Calculated properties

r2SCAN run on LiLa₂AuO₂Se₂ (P4̄m2, No. 115), Cd replacing Li, 1-in-4 replacement finished: ΔE_sub = 2.9 eV
HSE06 run on Cd₄HgO₅ (C2/m, No. 12), (100)-oriented surface, 9.6 Å thick layer finished: ionization potential = 5.3 eV
r2SCAN run on SrZn₂F₆ (P3̄1m, No. 162), (112̄0)-oriented surface, 8.0 Å thick layer finished: ionization potential = 8.0 eV
PET-OMat-S (machine-learned potential) run on Mg₄Au₃Ga (P4/mmm, No. 123) finished: formation energy from the elements = -0.5 eV per atom
MACE-MPA-0 (machine-learned potential) run on CuCdAlS₃ (Cm, No. 8), neutral S vacancy (next to 1 Al, 2 Cd and 1 Cu), 36-atom cell, μi = μi(pure element) finished: formation energy E_f = 2.4 eV
LDA run on Ca₂Ni₃As₄ (P4mm, No. 99), P replacing As (5-fold site), 1-in-16 replacement (remark: doubtful: it includes the strain energy of another functional's geometry) finished: ΔE_sub = -0.5 eV
r2SCAN run on Nb₂Sn₃ (Cmce, No. 64), (001)-oriented surface, 14.2 Å thick layer finished: electronic DOS in a window of about ±0.2 eV centered on the Fermi energy = 0.580 states/eV per atom
r2SCAN run on MgY₂ (P4/mmm, No. 123) finished: volume = 30 Å³/atom